Simulation summary

## monoclinic HfO2 (P2_1/c, #14), N-for-O substitution adjacent to a Ta-for-Hf substitution, charge +1, spin 1/2, on the O site with 3 Hf at a mean 2.08 Å, about C1 symmetry, nucleus: Hf with 6 O at 2.03 to 2.24 Å and 1 N at 2.22 Å, 2.22 Å from the atom with the most spin
PBEsol on HSE06 geometries results
remark: hardly checked against measurements for such a metal; this charge is never the stable one; the isotropic part lacks core polarization
isotropic hyperfine coupling constant of ¹⁷⁷Hf: -13.6 MHz
axial part (A∥ − A_iso)/2 of the ¹⁷⁷Hf hyperfine tensor: -0.43 MHz